Computed values

PdRuSi2 (P4mm), on the lattice of NiPdSi2 by LDA => DOS near E<sub>F</sub> (about ±0.2 eV) 0.586 states/eV per atom, average v<sub>F</sub> 2.656 10⁵ m/s